DFT results

| Compound | Space group | Case | Functional | Remark | Result |
|---|---|---|---|---|---|
| Si | - | S(Si)–As(Si) pair, charge +1 | r2SCAN | such values missed their lab check; one k-point can split like atoms by about 0.3 eV; the frozen core may make Si's shifts 10 to 20% too large | average change in silicon 2p binding energy from its perfect-crystal value for 3 atoms 2.9 Å from the defect center (initial-state approximation) 1.16 eV; average change in silicon 2p binding energy from its perfect-crystal value for 3 atoms 3.3 Å from the defect center (initial-state approximation) 0.46 eV; average change in silicon 2p binding energy from its perfect-crystal value for 2 atoms 3.9 Å from the defect center (initial-state approximation) 0.42 eV; average change in silicon 2p binding energy from its perfect-crystal value for 5 atoms 4.1 Å from the defect center (initial-state approximation) 0.28 eV; average change in silicon 2p binding energy from its perfect-crystal value for 3 atoms 4.7 Å from the defect center (initial-state approximation) 0.24 eV |
| zinc blende Si0.5Ge0.5 | - | H(i)–B(Ge) pair, an ordered alloy, charge 0 | r2SCAN | such values missed their lab check; one k-point can split like atoms by about 0.3 eV; the frozen core may make Si's shifts 10 to 20% too large | mean Si 2p BE shift vs. defect-free bulk in the initial-state approximation (3 atoms 2.3 Å from the defect centre, lower-valued of 2 groups at this distance) -0.08 eV; Si 2p BE shift vs. defect-free bulk in the initial-state approximation (single atom 2.3 Å from the defect centre, higher-valued of 2 environments at this distance) 0.65 eV; ΔEB(Si 2p) w.r.t. perfect bulk (initial-state approx., 1 atom, 4.9 Å from defect center) -0.08 eV |
| 4H-SiC | - | O(i)–C(i) pair, 4H polytype, charge +2, on the C site with 4 Si at 1.88 to 1.90 Å | r2SCAN | such values missed their lab check; the frozen core may make Si's shifts 10 to 20% too large | ΔEB(Si 2p) w.r.t. perfect bulk (initial-state approx., 1 atom, 1.4 Å from defect center) 1.15 eV; average change in silicon 2p binding energy from its perfect-crystal value for 2 atoms 2.5 Å from the defect center (initial-state approximation) 0.95 eV; ΔEB(Si 2p) w.r.t. perfect bulk (initial-state approx., 1 atom, 2.8 Å from defect center) 1.28 eV; average change in silicon 2p binding energy from its perfect-crystal value for 2 atoms 3.3 Å from the defect center (initial-state approximation) 0.86 eV |
| quartz (SiO2) | P3221 | H(i)–H(i) pair, charge 0 | r2SCAN | such values missed their lab check; the frozen core may make Si's shifts 10 to 20% too large | average change in silicon 2p binding energy from its perfect-crystal value for 2 atoms 2.5 Å from the defect center (initial-state approximation) 0.08 eV; average change in silicon 2p binding energy from its perfect-crystal value for 2 atoms 2.8 Å from the defect center (initial-state approximation) 0.03 eV; average change in silicon 2p binding energy from its perfect-crystal value for 2 atoms 3.1 Å from the defect center (initial-state approximation) 0.04 eV; average change in silicon 2p binding energy from its perfect-crystal value for 2 atoms 5.8 Å from the defect center (initial-state approximation) -0.06 eV |